DFT results

Formula; Symmetry; Case; Functional; Remark; Result
famatinite Cu3SbS4; I-42m; point defect Mg_{Cu} (site 2 of 2), 1 in 12; HSE; doubtful: a missing or small moment may come from starting with too little spin, or none; D(E) averaged from about 0.4 eV below to about 0.4 eV above EF 0.183 states/eV per atom
ScAu2Zn; Fm-3m; point defect Nb_{Sc}, 25% Nb; r2SCAN+SOC; -; D(E) averaged from about 0.4 eV below to about 0.4 eV above EF 0.445 states/eV per atom
Zr3AlC; Cmcm; neutral point defect Al_{Zr} (14-fold site), 30-atom cell; r²SCAN; -; D(E) averaged from about 0.4 eV below to about 0.4 eV above EF 0.625 states/eV per atom
Hf4Co7Ge6; Im-3m; point defect Sn_{Co} (6-fold site), 1 in 14; GGA-PBEsol; -; D(E) averaged from about 0.4 eV below to about 0.4 eV above EF 0.656 states/eV per atom
BaCaMg; C2/m; -; GGA-PBEsol; -; D(E) averaged from about 0.4 eV below to about 0.4 eV above EF 1.240 states/eV per atom
La2AlSi; Pmc21; point defect Pb_{Si}, 1 in 8; GGA-PBEsol; -; D(E) averaged from about 0.4 eV below to about 0.4 eV above EF 0.919 states/eV per atom
CuCoGaO4; Imma; Ge substituting for Co, 1 in 4; r2SCAN+rVV10; not the ground state; "D(E) averaged from about 0.4 eV below to about 0.4 eV above EF 0.232 states/eV per atom; spin polarization around the Fermi energy -93.55 %; net spin magnetisation per cell 15 μB; highest spin magnetic moment among all atomic sites 2.762 μB"
RhCo3; Pm-3m; -; GGA-PBEsol; -; "D(E) averaged from about 0.4 eV below to about 0.4 eV above EF 1.375 states/eV per atom; spin polarization around the Fermi energy -32.63 %; highest spin magnetic moment among all atomic sites 1.690 μB"